Si, point defect Cd_i, charge +1, spin 1/2, about Td symmetry, nucleus: Cd with 10 Si at 2.53 to 2.80 Å, part of the defect and with the most spin
functional: r2SCAN on HSE06 geometries
remark: this charge is never the stable one; probably depends on the cell's size; the isotropic part lacks core polarization
¹¹¹Cd isotropic hyperfine coupling constant: -3333 MHz
¹¹¹Cd dipolar hyperfine constant A_dip (A∥ = A_iso + 2A_dip): 0.00 MHz